Calculations on orthorhombic HgZnTe2 (Ibam) with r2SCAN+rVV10 yield a highest principal lattice thermal conductivity (LTC) at 300 K from an r2SCAN phonon BTE calculation of 1.63 W/(m·K).

Calculations on triclinic PbThMo10Re2Se6S10 (P-1) (temperature: 300) with r2SCAN yield a highest principal lattice thermal conductivity (LTC) at 300 K from an r2SCAN phonon BTE calculation of 0.86 W/(m·K), a lattice contribution to the thermal conductivity at 300 K (directional average, single isotope per element, r2SCAN + BTE) of 0.70 W/(m·K), a r2SCAN BTE 4ph share of heat-carrying phonon scattering at T = 300 K of 10.1 %, a Λ_50 at 300 K (phonon BTE, r2SCAN) of 5.2 nm, a lattice contribution to the thermal conductivity along a at 300 K (Boltzmann transport, r2SCAN functional) of 0.76 W/(m·K) and a κ_ph(300 K) parallel to b from the Peierls–Boltzmann equation at the r²SCAN level of 0.71 W/(m·K).

Calculations on orthorhombic HfSnTe3 (Fddd) (temperature: 300) with r2SCAN yield a highest principal lattice thermal conductivity (LTC) at 300 K from an r2SCAN phonon BTE calculation of 1.61 W/(m·K), a lattice contribution to the thermal conductivity at 300 K (directional average, single isotope per element, r2SCAN + BTE) of 1.18 W/(m·K), a r2SCAN BTE 4ph share of heat-carrying phonon scattering at T = 300 K of 8.6 %, a Λ_50 at 300 K (phonon BTE, r2SCAN) of 35.2 nm, a lattice contribution to the thermal conductivity along a at 300 K (Boltzmann transport, r2SCAN functional) of 0.80 W/(m·K) and a κ_ph(300 K) parallel to b from the Peierls–Boltzmann equation at the r²SCAN level of 1.61 W/(m·K).

With r2SCAN, we obtain for rutile-type MnF2 (temperature: 300) (remark: without scattering by spins) a highest principal lattice thermal conductivity (LTC) at 300 K from an r2SCAN phonon BTE calculation of 8.35 W/(m·K), a lattice contribution to the thermal conductivity at 300 K (directional average, single isotope per element, r2SCAN + BTE) of 6.73 W/(m·K), a lattice contribution to the thermal conductivity along a at 300 K (Boltzmann transport, r2SCAN functional) of 5.91 W/(m·K), a κ_ph(300 K) parallel to b from the Peierls–Boltzmann equation at the r²SCAN level of 5.91 W/(m·K) and a c-axis κ_lat at 300 K from first-principles Boltzmann transport (r²SCAN) of 8.35 W/(m·K). When MnF2 (P42/mnm) is measured, the thermal conductivity is 7.7 W/(m K) (single crystal, along a, 300 K).